First-principles data

rock-salt HfN [Fm-3m] / DFT (PBEsol) / bulk modulus: 285 GPa [expt.: bulk modulus 260 GPa]
alpha-Sn [Fd-3m] / rev-vdW-DF2 / bulk modulus: 38 GPa [expt.: bulk modulus 42.6 GPa (α (diamond cubic))]
Pt6Ge2Si [P-6] / DFT (PBEsol) / bulk modulus: 214 GPa
marcasite-type RuP2 / r2SCAN+rVV10 / bulk modulus: 205 GPa
Ge3Si7 [R3m] / PET-OMAD-S (machine-learned potential) / bulk modulus: 81 GPa
zinc-blende ZnSe [F-43m] / SevenNet-l3i5 (machine-learned potential) / bulk modulus: 58 GPa [expt.: bulk modulus 60 GPa (zincblende)]
cubic AlSb, cell parameters taken from GaSb / PBE+D3(BJ) / bulk modulus: 57 GPa [expt.: unstrained AlSb (F-43m): bulk modulus 58.17 GPa]
Hg2SSe [R-3m] / DFT (PBE) / bulk modulus: 61 GPa
SrGa3 [Pm-3m] / DFT (PBE) / bulk modulus: 38 GPa
SnSi7C8 [Pm] / DFT (PBE) / bulk modulus: 198 GPa
Mg2AsI [P3m1] / PET-OMat-S (machine-learned potential) / bulk modulus: 38 GPa
HfSSe [P3m1] / rev-vdW-DF2 / bulk modulus: 36 GPa